crystal  symmetry  case  functional  mean Fermi velocity [×10⁵ m/s]
MnP-type molybdenum monoarsenide  Pnma, No. 62  r2SCAN structure, axes b < a < c  r2SCAN  3.62
orthorhombic Rh2Sb (rhodium antimonide)  Pnma, No. 62  r2SCAN structure, axes b < a < c  PBEsol  2.47